Calculated properties

| Compound | Space group | Theory | Result |
|---|---|---|---|
| Pd5Cu2Ag | I4/mmm | DFT (r2SCAN) | unscreened intraband plasma energy 6.09 eV; smallest principal Drude plasma energy ħω_p 5.59 eV; negative of the ratio of the real to the imaginary part of the permittivity at 633 nm 0.66; solar absorptance of an opaque sample 29 %; luminous transmittance T_lum for a 10 nm thin film 27 %; hyperbolic spectral bandwidth Δ(ħω) 0.00 eV |
| Th2ScNi2 | P4/mbm | DFT (r2SCAN) | unscreened intraband plasma energy 3.53 eV; smallest principal Drude plasma energy ħω_p 3.10 eV; ħω of the lowest plasmon 13.58 eV; negative of the ratio of the real to the imaginary part of the permittivity at 633 nm 0.25; solar absorptance of an opaque sample 36 %; luminous transmittance T_lum for a 10 nm thin film 21 % |
| Sr3Ca4Mg | P4/mmm | DFT (r2SCAN) | unscreened intraband plasma energy 3.35 eV; smallest principal Drude plasma energy ħω_p 3.08 eV; ħω of the lowest plasmon 4.17 eV; width of the transparency window above the plasmon 0.00 eV; negative of the ratio of the real to the imaginary part of the permittivity at 633 nm 2.0; solar absorptance of an opaque sample 27 % |
| AgCdSb | F-43m | r2SCAN+rVV10 | unscreened intraband plasma energy 5.00 eV; ħω of the lowest plasmon 11.20 eV; solar absorptance of an opaque sample 43 %; luminous transmittance T_lum for a 10 nm thin film 10 %; avg. Im ε_inter for λ from 800 to 2500 nm 6.2 |
| YIn2F4 | I4/mmm | DFT (r2SCAN) | unscreened intraband plasma energy 4.65 eV; smallest principal Drude plasma energy ħω_p 0.04 eV; ħω of the lowest plasmon 4.78 eV; interband threshold energy Eib 0.65 eV; width of the transparency window above the plasmon 4.83 eV; negative of the ratio of the real to the imaginary part of the permittivity at 633 nm 3.7 |
| YCoCuGe2 | I-4m2 | DFT (r2SCAN) | unscreened intraband plasma energy 4.45 eV; smallest principal Drude plasma energy ħω_p 4.25 eV; ħω of the lowest plasmon 16.22 eV; negative of the ratio of the real to the imaginary part of the permittivity at 633 nm 0.05; solar absorptance of an opaque sample 47 %; luminous transmittance T_lum for a 10 nm thin film 31 % |
| Sc6Ni5Rh | Cmmm | DFT (r2SCAN) | unscreened intraband plasma energy 5.82 eV; smallest principal Drude plasma energy ħω_p 5.75 eV; ħω of the lowest plasmon 13.19 eV; negative of the ratio of the real to the imaginary part of the permittivity at 633 nm 0.23; solar absorptance of an opaque sample 40 %; luminous transmittance T_lum for a 10 nm thin film 50 % |
| TiNi2Zn | P4/mmm | DFT (r2SCAN) | unscreened intraband plasma energy 4.66 eV; smallest principal Drude plasma energy ħω_p 4.33 eV; ħω of the lowest plasmon 14.16 eV; solar absorptance of an opaque sample 45 %; luminous transmittance T_lum for a 10 nm thin film 25 %; hyperbolic spectral bandwidth Δ(ħω) 0.00 eV |
| Ti3AuAl2 | P4/mmm | DFT (r2SCAN) | unscreened intraband plasma energy 3.92 eV; smallest principal Drude plasma energy ħω_p 2.44 eV; ħω of the lowest plasmon 14.56 eV; solar absorptance of an opaque sample 42 %; luminous transmittance T_lum for a 10 nm thin film 25 %; hyperbolic spectral bandwidth Δ(ħω) 0.00 eV |
| zeta-Ti4N3 | - | DFT (r2SCAN) | unscreened intraband plasma energy 3.60 eV; smallest principal Drude plasma energy ħω_p 3.35 eV; ħω of the lowest plasmon 11.98 eV; negative of the ratio of the real to the imaginary part of the permittivity at 633 nm 0.47; solar absorptance of an opaque sample 39 %; luminous transmittance T_lum for a 10 nm thin film 31 % |
| SrRhBi3 | Pmn21 | r2SCAN+rVV10 | unscreened intraband plasma energy 3.08 eV; smallest principal Drude plasma energy ħω_p 2.95 eV; ħω of the lowest plasmon 13.24 eV; solar absorptance of an opaque sample 44 %; luminous transmittance T_lum for a 10 nm thin film 24 %; hyperbolic spectral bandwidth Δ(ħω) 0.00 eV |
| V2P | Pnma | DFT (r2SCAN) | unscreened intraband plasma energy 3.70 eV; smallest principal Drude plasma energy ħω_p 3.52 eV; ħω of the lowest plasmon 22.57 eV; negative of the ratio of the real to the imaginary part of the permittivity at 633 nm 0.09; solar absorptance of an opaque sample 38 %; luminous transmittance T_lum for a 10 nm thin film 21 % |
| ScPd3Cu2 | Cmmm | DFT (r2SCAN) | unscreened intraband plasma energy 3.40 eV; smallest principal Drude plasma energy ħω_p 2.85 eV; negative of the ratio of the real to the imaginary part of the permittivity at 633 nm 0.16; solar absorptance of an opaque sample 40 %; luminous transmittance T_lum for a 10 nm thin film 25 %; hyperbolic spectral bandwidth Δ(ħω) 0.00 eV |
| MnNiRhAl | F-43m | DFT (r2SCAN) | unscreened intraband plasma energy 5.60 eV; ħω of the lowest plasmon 16.51 eV; negative of the ratio of the real to the imaginary part of the permittivity at 633 nm 0.09; solar absorptance of an opaque sample 44 %; luminous transmittance T_lum for a 10 nm thin film 33 %; avg. Im ε_inter for λ from 800 to 2500 nm 16 |
| LaAg2Al2 | P4/nmm | DFT (r2SCAN) | unscreened intraband plasma energy 4.73 eV; smallest principal Drude plasma energy ħω_p 4.00 eV; ħω of the lowest plasmon 11.82 eV; negative of the ratio of the real to the imaginary part of the permittivity at 633 nm 0.17; solar absorptance of an opaque sample 38 %; luminous transmittance T_lum for a 10 nm thin film 31 % |
| Pt5Cu3 | Cmmm | DFT (r2SCAN) | unscreened intraband plasma energy 5.43 eV; smallest principal Drude plasma energy ħω_p 5.15 eV; ħω of the lowest plasmon 22.42 eV; negative of the ratio of the real to the imaginary part of the permittivity at 633 nm 0.84; solar absorptance of an opaque sample 25 %; luminous transmittance T_lum for a 10 nm thin film 22 % |
| Ca2Pt3AgZn4 | P-4m2 | DFT (r2SCAN) | unscreened intraband plasma energy 4.62 eV; ħω of the lowest plasmon 10.31 eV; negative of the ratio of the real to the imaginary part of the permittivity at 633 nm 0.55; solar absorptance of an opaque sample 32 %; luminous transmittance T_lum for a 10 nm thin film 30 %; hyperbolic spectral bandwidth Δ(ħω) 0.00 eV |
| LaPtAlGe2 | I4mm | DFT (r2SCAN) | unscreened intraband plasma energy 5.01 eV; smallest principal Drude plasma energy ħω_p 4.09 eV; ħω of the lowest plasmon 15.07 eV; negative of the ratio of the real to the imaginary part of the permittivity at 633 nm 0.13; solar absorptance of an opaque sample 42 %; luminous transmittance T_lum for a 10 nm thin film 23 % |
| Sc6MgRu5 | Immm | DFT (r2SCAN) | unscreened intraband plasma energy 4.37 eV; smallest principal Drude plasma energy ħω_p 4.14 eV; ħω of the lowest plasmon 11.85 eV; solar absorptance of an opaque sample 43 %; luminous transmittance T_lum for a 10 nm thin film 31 %; hyperbolic spectral bandwidth Δ(ħω) 0.00 eV |
| Pd6AlSn2 | P-62m | DFT (r2SCAN) | unscreened intraband plasma energy 5.44 eV; smallest principal Drude plasma energy ħω_p 5.36 eV; ħω of the lowest plasmon 17.53 eV; solar absorptance of an opaque sample 41 %; luminous transmittance T_lum for a 10 nm thin film 21 %; hyperbolic spectral bandwidth Δ(ħω) 0.00 eV |
| Sr2AlSn2 | Ibam | DFT (r2SCAN) | unscreened intraband plasma energy 2.52 eV; smallest principal Drude plasma energy ħω_p 1.39 eV; ħω of the lowest plasmon 11.63 eV; solar absorptance of an opaque sample 58 %; luminous transmittance T_lum for a 10 nm thin film 34 %; hyperbolic spectral bandwidth Δ(ħω) 0.00 eV |
| In2Sn5 | R-3m | DFT (r2SCAN) | unscreened intraband plasma energy 9.24 eV; smallest principal Drude plasma energy ħω_p 8.66 eV; ħω of the lowest plasmon 12.72 eV; negative of the ratio of the real to the imaginary part of the permittivity at 633 nm 1.5; solar absorptance of an opaque sample 11 %; luminous transmittance T_lum for a 10 nm thin film 10 % |
| YCoAl5 | P4/mmm | DFT (r2SCAN) | unscreened intraband plasma energy 4.48 eV; smallest principal Drude plasma energy ħω_p 2.91 eV; ħω of the lowest plasmon 15.79 eV; solar absorptance of an opaque sample 46 %; luminous transmittance T_lum for a 10 nm thin film 23 %; hyperbolic spectral bandwidth Δ(ħω) 0.00 eV |
| Ta3Mn | Immm | DFT (r2SCAN) | unscreened intraband plasma energy 5.63 eV; smallest principal Drude plasma energy ħω_p 4.58 eV; ħω of the lowest plasmon 15.21 eV; negative of the ratio of the real to the imaginary part of the permittivity at 633 nm 0.03; solar absorptance of an opaque sample 37 %; luminous transmittance T_lum for a 10 nm thin film 14 % |